compound  space group  measured  functional  result
Na2O3Se  P21/c, no. 14  density = 3.4 g/cm³ (monoclinic)  r²SCAN+rVV10  density 3.58 g/cc; energy above the lowest-energy combination of other phases -119 meV atom⁻¹; atomization energy per atom 3.86 eV/atom
Ga4GeSb2Se  I-42m, no. 121  -  r²SCAN+rVV10  density 5.39 g/cc; energy above the lowest-energy combination of other phases 27 meV atom⁻¹; atomization energy per atom 3.31 eV/atom
zinc-blende SeZn  -  density = 5.266 g/cm³, cohesive energy = 2.58 eV per atom (heats of formation)  r²SCAN+rVV10  density 5.34 g/cc; energy above the lowest-energy combination of other phases -494 meV atom⁻¹; atomization energy per atom 3.02 eV/atom
Mn2Co3Si  P63/mmc  -  r²SCAN  density 7.16 g/cc; energy above the lowest-energy combination of other phases 119 meV atom⁻¹; atomization energy per atom 4.47 eV/atom; DOS at EF 0.56 per eV per atom
CoGaMn  I4mm, no. 107  -  r²SCAN  density 7.94 g/cc; energy above the lowest-energy combination of other phases -6 meV atom⁻¹; atomization energy per atom 3.85 eV/atom; DOS at EF 0.17 per eV per atom
ordered TiGe1.5Si0.5  Pmma, no. 51  -  r²SCAN  density 6.05 g/cc; energy above the lowest-energy combination of other phases 53 meV atom⁻¹; atomization energy per atom 4.70 eV/atom; DOS at EF 0.25 per eV per atom
cubic Al3Ti  -  Al3Ti (I4/mmm): density = 3.36 g/cm³  r²SCAN  density 3.45 g/cc; energy above the lowest-energy combination of other phases 33 meV atom⁻¹; atomization energy per atom 4.27 eV/atom; DOS at EF 0.55 per eV per atom
CaCu2O2  I41/amd, no. 141  -  r²SCAN  density 5.07 g/cc; energy above the lowest-energy combination of other phases 71 meV atom⁻¹; atomization energy per atom 4.65 eV/atom
MoN  P63/mmc  MoN (hexagonal): density = 9.18 g/cm³ (theoretical (full) density)  r²SCAN  density 9.14 g/cc; atomization energy per atom 5.71 eV/atom; DOS at EF 0.34 per eV per atom
cubic O3SrTi  -  density = 5.11 g/cm³ (cubic)  r²SCAN  density 5.11 g/cc; energy above the lowest-energy combination of other phases -46 meV atom⁻¹; atomization energy per atom 6.45 eV/atom
FeMn3Si4  R3, no. 146  -  r²SCAN  density 5.96 g/cc; energy above the lowest-energy combination of other phases 21 meV atom⁻¹; atomization energy per atom 4.44 eV/atom; DOS at EF 0.29 per eV per atom
Zn2Sn2Sb3N  C2  -  r²SCAN  density 6.03 g/cc; energy above the lowest-energy combination of other phases 134 meV atom⁻¹; atomization energy per atom 2.71 eV/atom; DOS at EF 0.02 per eV per atom
Fe2RbTe3  Cmcm, no. 63  -  r²SCAN  density 4.88 g/cc; energy above the lowest-energy combination of other phases -22 meV atom⁻¹; atomization energy per atom 3.32 eV/atom
BaAlGe  P-6m2  -  r²SCAN  density 4.61 g/cc; energy above the lowest-energy combination of other phases -22 meV atom⁻¹; atomization energy per atom 3.74 eV/atom; DOS at EF 0.46 per eV per atom
AgBC4N4  P-43m  density = 1.964 g/cm³ (cubic, X-ray density)  r²SCAN  density 1.95 g/cc; energy above the lowest-energy combination of other phases 585 meV atom⁻¹; atomization energy per atom 5.56 eV/atom
CrN2Ti  R-3m, no. 166  -  r²SCAN  density 5.79 g/cc; energy above the lowest-energy combination of other phases 29 meV atom⁻¹; atomization energy per atom 5.81 eV/atom; DOS at EF 0.25 per eV per atom
NiPSc  Pnma, no. 62  -  r²SCAN  density 5.39 g/cc; energy above the lowest-energy combination of other phases -68 meV atom⁻¹; atomization energy per atom 5.30 eV/atom; DOS at EF 0.05 per eV per atom
Cu3GeTe4  I-42m  -  r²SCAN+rVV10  density 6.23 g/cc; energy above the lowest-energy combination of other phases -9 meV atom⁻¹; atomization energy per atom 3.43 eV/atom; DOS at EF 0.41 per eV per atom
ordered Ga0.75Al0.25N  Pm, no. 6  -  r²SCAN+rVV10  density 5.48 g/cc; energy above the lowest-energy combination of other phases 4 meV atom⁻¹; atomization energy per atom 4.95 eV/atom
SbTe  P-3m1, no. 164  -  r²SCAN+rVV10  density 6.36 g/cc; energy above the lowest-energy combination of other phases 2 meV atom⁻¹; atomization energy per atom 2.73 eV/atom; DOS at EF 0.02 per eV per atom
N5ScTi4  Immm, no. 71  -  r²SCAN  density 5.19 g/cc; energy above the lowest-energy combination of other phases 13 meV atom⁻¹; atomization energy per atom 6.65 eV/atom; DOS at EF 0.37 per eV per atom
orthorhombic GeMgN2  -  density = 4.41 g/cm³ (X-ray density, X-ray powder diffraction)  r²SCAN+rVV10  density 4.44 g/cc; energy above the lowest-energy combination of other phases -258 meV atom⁻¹; atomization energy per atom 4.66 eV/atom
stannite CuGaS4Zn2  -  -  r²SCAN  density 4.27 g/cc; energy above the lowest-energy combination of other phases 3 meV atom⁻¹; atomization energy per atom 3.53 eV/atom
HfSe4Ta  C2/m, no. 12  -  r²SCAN+rVV10  density 7.96 g/cc; energy above the lowest-energy combination of other phases 44 meV atom⁻¹; atomization energy per atom 5.50 eV/atom; DOS at EF 0.34 per eV per atom